the gas-phase protolysis Rh(C2H4)2Cp + HBr → Rh(C2H4)2Br + CpH was studied in ωB97X-D3(BJ), where its d(Rh–Br) of the new bond in the first product equals 2.40 Å, its Rh-Br Mayer BO (bond formed, product 1) equals 0.84, its Hirshfeld partial charge on the Rh atom of the first product equals 0.36 e, its distance between the newly bonded H and C atoms in the second product equals 1.11 Å and its MBO(H–C) for the new bond in the second product equals 0.92.